Calculated properties

According to r²SCAN+rVV10, MnN (I4/mmm) has a net spin moment of 0.00 μ_B/atom.
According to PBE+U, As₂O₇V₂ (P2₁/c) has a net spin moment of 0.00 μ_B/atom.
According to LDA+U, CoF₄Na (Cmmm) (-1.5% (001) biaxial strain) has a net spin moment of 0.67 μ_B/atom.
At the vdW-DF-cx+U level, VCl2 (C2/m) shows a net spin moment of 0.00 μ_B/atom.
At the DFT (PBEsol) level, CFeIrTe (Pmn2₁) shows a net spin moment of 0.00 μ_B/atom.
According to r2SCAN meta-GGA, F₆Hg₃MnO (P6₃mc) has a net spin moment of 0.45 μ_B/atom.
At the r²SCAN+rVV10 level, HfO₄V (Cmmm) (uniaxial strain ∥ [100]: -0.8%) shows a net spin moment of 0.17 μ_B/atom.
At the optB86b-vdW level, IrRhCo2 (Cm) (+2% uniaxial strain along [010]) shows a net spin moment of 0.60 μ_B/atom.
According to DFT (PBE), Mn5Co4Pd (P4/mmm) has a net spin moment of 2.09 μ_B/atom.
At the DFT-LDA level, Cr2OSCl2 (Pmm2) shows a net spin moment of 1.00 μ_B/atom.
According to DFT (PBEsol), AlCoLa₂O₆ (P4/mmm) has a net spin moment of 0.12 μ_B/atom.
According to r2SCAN meta-GGA, BrLiNV (P6̄m2) (external pressure of 6 GPa) has a net spin moment of 0.25 μ_B/atom.